{"compound": "orthorhombic Ga3AlBi3N", "space_group": "Pmm2, #25", "method": "HSEsol", "computed energy gap [eV]": 0.00}
{"compound": "trigonal ordered In0.25Ga0.75P0.25Sb0.75", "space_group": "P3m1, #156", "system": "uniaxial strain ε = +2% along [0001]", "method": "PBEsol", "cell volume per atom [Å³ per atom]": 28.1}
{"compound": "orthorhombic Sc2ZrGa", "space_group": "Pmmm, #47", "method": "PBEsol", "remark": "without LO-TO splitting", "highest optical phonon frequency at Γ [cm-1]": 217}
{"compound": "orthorhombic ordered BaS0.2Se0.8", "space_group": "Immm, #71", "system": "uniaxial strain ε = +0.8% along [010]", "method": "r2SCAN", "ε_s": 12.9}